Calculated properties

| Crystal | Functional | Remark | Result | lab value |
|---|---|---|---|---|
| crystalline W3Ti gate electrode on amorphous ZrO2, interfacial oxygen 2 nm⁻² | r²SCAN with HSE06 band edges | a learned potential made the glass; doubtful | Schottky barrier Φ_p 3.97 eV | - |
| amorphous Ti0.7B0.3O1.59N0.18 on GaN | r²SCAN with hybrid band edges | a learned potential made the glass | valence band discontinuity ΔE_v (positive if higher in GaN) 0.66 eV | - |
| Pb3Ni gate electrode on amorphous Al2O3 | r²SCAN with HSE06 band edges | a learned potential made the glass; doubtful | Schottky barrier Φ_p 4.258 eV | - |
| Ga3V gate electrode on amorphous HfSiO4 | r²SCAN with HSE06 band edges | a learned potential made the glass; doubtful | Schottky barrier Φ_p 4.639 eV | - |
| Sn3Ru gate electrode on amorphous ZrO2 | r²SCAN with HSE06 band edges | a learned potential made the glass; doubtful | Schottky barrier Φ_p 3.643 eV | - |
| largely disordered CuTi gate electrode on amorphous HfO2, interfacial oxygen 2 nm⁻² | r²SCAN with HSE06 band edges | a learned potential made the glass; doubtful | Schottky barrier Φ_p 4.255 eV | - |
| amorphous La0.9Ti0.1O0.94N0.4/4H-SiC interface | r²SCAN with hybrid band edges | a learned potential made the glass | valence band discontinuity ΔE_v (positive if higher in 4H-SiC) 0.268 eV | - |
| crystalline TlZr gate electrode on amorphous Al2O3 | r²SCAN with HSE06 band edges | a learned potential made the glass; doubtful | Schottky barrier Φ_p 4.682 eV | - |
| crystalline Ir3Pt on amorphous Al2O3 with 4.5 O/nm² between them | r²SCAN with HSE06 band edges | a learned potential made the glass; doubtful | Schottky barrier Φ_p 2.291 eV | - |
| crystalline MoZrN2 gate electrode on amorphous HfSiO4 | r²SCAN with HSE06 band edges | a learned potential made the glass; doubtful | Schottky barrier Φ_p 3.61 eV | - |
| crystalline Hf3AlC4 gate electrode on amorphous Al2O3, interfacial oxygen 2 nm⁻² | r²SCAN with HSE06 band edges | a learned potential made the glass; doubtful | Schottky barrier Φ_p 4.719 eV | - |
| BaHf gate electrode on amorphous ZrO2 | r²SCAN with HSE06 band edges | a learned potential made the glass; doubtful | Schottky barrier Φ_p 4.382 eV | - |
| amorphous Hf1O1.71N0.19 on GaN | r²SCAN with hybrid band edges | a learned potential made the glass | valence band discontinuity ΔE_v (positive if higher in GaN) 0.458 eV | - |
| amorphous Si3N4/4H-SiC (0001) interface | r²SCAN with HSE06 band edges | this method missed its lab check | valence band discontinuity ΔE_v (positive if higher in 4H-SiC) 0.09 eV; IPE barrier Φ_e 3.68 eV | the interface of SiC with Si3N4: valence band offset = 0.6 eV (SiC's edge is the higher, film, 6H-SiC (0001) with graphene interlayer, XPS) |
| crystalline NbTiN2 gate electrode on amorphous ZrO2, interfacial oxygen 2 nm⁻² | r²SCAN with HSE06 band edges | a learned potential made the glass; doubtful | Schottky barrier Φ_p 3.79 eV | - |
| crystalline Ta3TiN4 on amorphous Al2O3 with 7 O/nm² between them | r²SCAN with HSE06 band edges | a learned potential made the glass; doubtful | Schottky barrier Φ_p 2.879 eV | - |